LDA gives monoclinic Ba₂SO [Cc, no. 9] (remark: doubtful: it includes the strain energy of another functional's geometry) a formation energy of -2.5 eV/atom.